Simulation summary

With PBEsol ΔSCF on HSE06 geometries, we obtain for an O atom (bonded to 3 La at 2.31 to 2.36 Å; 3.9 Å from the defect's centre; 6.3 Å into the amorphous La2O3 from the interface) at an O vacancy (charge +2; 3.5 Å into the amorphous La2O3 from the interface) in a stack of amorphous HfO2 with an amorphous La2O3 overlayer (remark: atoms' shifts narrowly missed their lab check; one small model of the interface; includes a wider rearrangement of the stack) an O 1s CLS vs. the same atom with the defect absent of 0.22 eV, an O 1s core-level shift in the initial-state approximation, with respect to the same atom in the absence of the defect of 0.24 eV and a final-state component of the O 1s CLS vs. the same atom in the defect-free cell of -0.02 eV.

Calculations on an O atom (in C12H9Co2O6; bonded to C; O-C 1.14 Å; one of 2 alike) of reacted dicobalt hexacarbonyl tert-butylacetylene (split into C12H9Co2O6 (on Pt) and H (on Pt)) on pristine platinum (111) substrate (adsorption density 0.94 nm⁻²) with PBEsol ΔSCF on r2SCAN+rVV10 geometries (remark: not checked against measurements; other products may be lower; a charge-transfer final state, so the main line may lie higher) yield a ΔE_B(O 1s) + Φ(adsorbate-free surface), relative to gaseous Co2(CO)6(HC≡CtBu), O bonded to C of -1.19 eV.

With HSE06 ΔSCF, we obtain for an O atom (bonded to 1 H at 0.97 Å, 1 Zn at 1.94 Å and 1 In at 2.15 Å; bonded to the added H; 1.8 Å into the amorphous InGaZnO4 from the interface) at Cu on Ga's site with added H (charge -1; 3.7 Å into the amorphous InGaZnO4 from the interface) in a stack of SiO2 on InGaZnO4 (both amorphous, model 2) (remark: atoms' shifts narrowly missed their lab check; one small model of the interface; includes a wider rearrangement of the stack; a lower structure may be missing) an O 1s CLS vs. the same atom with the defect absent of 1.39 eV.

With HSE06 ΔSCF on r2SCAN geometries, we obtain for an O atom (neighbours Ga at 1.87 Å (which has 5 O), In at 2.15 Å (6 O), Ga at 2.17 Å (5 O), In at 2.23 Å (5 O); 2.48 Å from the defect) at interstitial H (charge -1; as H on metal; nearest metals In at 1.8 Å, In at 2.0 Å, Ga at 2.7 Å, Ga at 2.9 Å and Ga at 3.0 Å) in amorphous indium gallium oxide with an atomic In:Ga ratio of 1:2 (remark: not checked against measurements; a learned potential made the glass; usually not the lowest form at this charge; without the cell's charged background, about 0.2 eV higher per unit of positive charge) an O 1s chemical shift in binding energy, referenced to the average of all O sites in the defect-free film of -1.01 eV.

Calculations on an O atom (of a hydroxyl; neighbours Ga at 2.08 Å (which has 5 O), In at 2.18 Å (5 O), In at 2.38 Å (6 O); H at 0.989 Å; 0.99 Å from the defect) at interstitial H (charge +1; as a hydroxyl; nearest metals Ga at 2.4 Å, Zn at 2.5 Å, In at 2.6 Å, In at 2.8 Å and Zn at 3.4 Å) in amorphous 1:4:1 indium-gallium-zinc oxide with HSE06 ΔSCF on r2SCAN geometries (remark: a learned potential made the glass; without the cell's charged background, about 0.2 eV higher per unit of positive charge) yield an O 1s chemical shift in binding energy, referenced to the average of all O sites in the defect-free film of 1.64 eV.

Calculations on an O atom (neighbours Zn at 1.88 Å (which has 4 O), Zn at 1.95 Å (4 O), Zn at 1.99 Å (4 O), Zn at 2.02 Å (4 O); 2.68 Å from the defect) at an O vacancy with one H 2.3 Å away (charge -1; as H on metal; the missing O was bonded to 2 Ga and 1 Zn; the metals nearest to the vacant site are Ga at 1.6 Å, Ga at 1.8 Å, Zn at 2.5 Å, Zn at 2.9 Å and Zn at 3.3 Å) in amorphous gallium zinc oxide with an atomic Ga:Zn ratio of 1:5 with r2SCAN ΔSCF (remark: not checked against measurements; a learned potential made the glass; metals trap two of the electrons, and in HSE06 such forms are almost never as stable as charge +1; without the cell's charged background, about 0.2 eV higher per unit of positive charge) yield an O 1s chemical shift in binding energy, referenced to the average of all O sites in the defect-free film of -0.68 eV.

With HSE06 ΔSCF on r2SCAN+rVV10 geometries, we obtain for an O atom (bonded to H and C; donating an H bond to O) of intact adsorbed acetylacetone (enol) on surface-fluorinated monoclinic HfO2(001) bearing 7.6 bridging fluorine atoms per square nanometer (adsorption density 0.95 nm⁻²) (remark: not checked against measurements; one of several forms of this termination; the surface is metastable, as it has a lower form) a core-level O 1s binding-energy shift relative to O bonded to H and C in gaseous Hacac of 0.98 eV.

Calculations on a substitutional osmium impurity at the zirconium site in m-ZrO2 (charge -2, atom: O with 3 Zr at 2.07 to 2.13 Å, 2.9 Å from the defect) with PBEsol ΔSCF on r2SCAN geometries (remark: such values missed their lab check) yield an oxygen 1s core-electron binding energy minus its value at the same site in the defect-free lattice of -0.92 eV and an O 1s binding energy minus its site-averaged value in the defect-free lattice of -0.70 eV.